{"compound": "Cd2NiCo2CuFe2", "space_group": "P-4m2, no. 115", "method": "rev-vdW-DF2", "remark": "doubtful: it includes the strain energy of another functional's geometry", "formation energy [eV per atom]": 0.24}
{"compound": "BiHgAs", "space_group": "R3m, no. 160", "method": "OFR2", "remark": "doubtful: it includes the strain energy of another functional's geometry", "formation energy [eV per atom]": 0.07}
{"compound": "PtTe", "space_group": "P63/mmc, no. 194", "method": "SevenNet-l3i5 (machine-learned potential)", "formation energy [eV per atom]": -0.23}
{"compound": "Y2Si3Ge3", "space_group": "C2/m, no. 12", "system": "2/2 superlattice", "method": "DFT-HSE06", "formation energy [eV per atom]": -0.42}
{"compound": "TaNb3Co2Ni2", "space_group": "I4mm", "system": "1 + 1 superlattice", "method": "DFT (LDA)", "remark": "doubtful: it includes the strain energy of another functional's geometry", "formation energy [eV per atom]": -0.13}
{"compound": "TaBaO3", "space_group": "Pm-3m, no. 221", "method": "MACE-MPA-0 (machine-learned potential)", "formation energy [eV per atom]": -3.00}
{"compound": "IrRuFe6", "space_group": "P-3m1, no. 164", "system": "2/2 superlattice", "method": "TM", "remark": "doubtful: it includes the strain energy of another functional's geometry", "formation energy [eV per atom]": 0.11}
{"compound": "Zn2Ru3Cr", "space_group": "P4/mmm, no. 123", "method": "DFT-r2SCAN", "remark": "doubtful: it includes the strain energy of another functional's geometry", "formation energy [eV per atom]": 0.08}